Simulation summary

HSE06 gives wurtzite Ga0.75Sc0.25N with Y on 2.08% of the cation sites (stress-free, one quasi-random Ga35Sc12YN48 cell) (remark: not checked against measurements) a longitudinal bulk acoustic wave velocity along the c axis, open circuit of 7.30 km/s.
PBEsol predicts that wurtzite-type GaN with magnesium substituted on 16.7% and hafnium on 16.7% of the cation sites ((0001) film, +2% epitaxial strain, one Ga$_{32}$Mg$_8$Hf$_8$N$_{48}$ SQS supercell) (remark: not checked against measurements) has a longitudinal bulk acoustic wave velocity along the c axis, open circuit of 6.10 km/s.
HSE06 predicts that wurtzite-type GaN with magnesium substituted on 25% and tantalum on 12.5% of the cation sites (σ = 0, single SQS configuration, Ga$_{30}$Mg$_{12}$Ta$_6$N$_{48}$) (remark: not checked against measurements) has a longitudinal bulk acoustic wave velocity along the c axis, open circuit of 6.78 km/s.
r2SCAN gives wurtzite AlN containing 4.17 at.% ytterbium relative to total cations (σ = 0, single SQS configuration, Al$_{46}$Yb$_2$N$_{48}$) a longitudinal bulk acoustic wave velocity along the c axis, open circuit of 10.23 km/s.
r²SCAN+rVV10 gives wurtzite-type Al$_{0.67}$Sc$_{0.33}$N with calcium substituted on 8.33% and hafnium on 8.33% of the cation sites (σ = 0, single SQS configuration, Al$_{24}$Sc$_{16}$Hf$_4$Ca$_4$N$_{48}$) a longitudinal bulk acoustic wave velocity along the c axis, open circuit of 7.37 km/s.
r2SCAN gives wurtzite-type Al$_{0.75}$Sc$_{0.25}$N with zinc substituted on 4.17% and hafnium on 4.17% of the cation sites (σ = 0, single SQS configuration, Al$_{32}$Sc$_{12}$Hf$_2$Zn$_2$N$_{48}$) a longitudinal bulk acoustic wave velocity along the c axis, open circuit of 8.51 km/s.
PBEsol gives wurtzite-type AlN with zinc substituted on 8.33% and titanium on 8.33% of the cation sites ((0001) film, -3% epitaxial strain, one Al$_{40}$Zn$_4$Ti$_4$N$_{48}$ SQS supercell) (remark: not checked against measurements) a longitudinal bulk acoustic wave velocity along the c axis, open circuit of 10.40 km/s.
HSE06 predicts that wurtzite Al0.83Sc0.17N with compensating vacancies on 2.08% of the cation sites and compensating vacancies on 2.08% of the N sites (stress-free, one quasi-random Al39Sc8N47 cell) has a longitudinal bulk acoustic wave velocity along the c axis, open circuit of 9.42 km/s.
r²SCAN+rVV10 predicts that wurtzite-type AlN with magnesium substituted on 8.33% and silicon on 8.33% of the cation sites ((0001) film, -1% epitaxial strain, one Al$_{40}$Mg$_4$Si$_4$N$_{48}$ SQS supercell) (remark: not checked against measurements) has a longitudinal bulk acoustic wave velocity along the c axis, open circuit of 11.18 km/s.
r²SCAN+rVV10 gives wurtzite-type GaN with strontium substituted on 25% and zirconium on 25% of the cation sites (σ = 0, single SQS configuration, Ga$_{24}$Sr$_{12}$Zr$_{12}$N$_{48}$) (remark: not checked against measurements) a longitudinal bulk acoustic wave velocity along the c axis, open circuit of 5.48 km/s.
r²SCAN+rVV10 gives wurtzite Al$_{0.75}$Sc$_{0.25}$N containing 16.7 at.% gallium relative to total cations ((0001) film, +2% epitaxial strain, one Al$_{28}$Sc$_{12}$Ga$_8$N$_{48}$ SQS supercell) (remark: not checked against measurements) a longitudinal bulk acoustic wave velocity along the c axis, open circuit of 8.51 km/s.
r²SCAN+rVV10 predicts that wurtzite AlN containing 8.33 at.% indium relative to total cations ((0001) film, +1% epitaxial strain, one Al$_{44}$In$_4$N$_{48}$ SQS supercell) (remark: not checked against measurements) has a longitudinal bulk acoustic wave velocity along the c axis, open circuit of 10.10 km/s.